{"compound": "dried a-SiO2 with strained, exposed Si sites and 1.4 free OH/nm²", "system": "reaction Si3H8 → SiH2(SiH3)* + SiH3* (opening one of the surface's Si-O bonds), in-plane cell area 1.45 nm²", "method": "r2SCAN+rVV10", "remark": "this method missed its lab check on barriers; one patch of a glass that a learned potential made; the slab has a lower form", "transition-state energy relative to the adsorbed state [eV]": 1.13, "apparent barrier (transition state vs. separated reactants) [eV]": 0.56}